Within HISS, WCr2PtC (P4/mmm, tetragonal) is found to have a computed band gap of 0.0 eV. KVN2 (Fd-3m, cubic) was studied in DFT (LDA) (remark: without LO-TO splitting), where its highest optical phonon frequency at Γ equals 1131 1/cm. Within DFT (r2SCAN), Cu2FeAlO4 (P-3m1) (+1% biaxial strain in the (10-10) plane) is found to have a largest atomic spin magnetic moment of 4.064 μ_B. SrCd2Bi2 (P-3m1, trigonal) was studied in MACE-MPA-0 (machine-learned potential), where its G_VRH equals 7.20 GPa, its VRH-averaged elastic modulus E equals 20.01 GPa, its stiffness matrix element C11 equals 48.12 GPa, its stiffness matrix element C12 equals 22.72 GPa, its stiffness matrix element C13 equals 20.06 GPa and its stiffness matrix element C33 equals 51.16 GPa.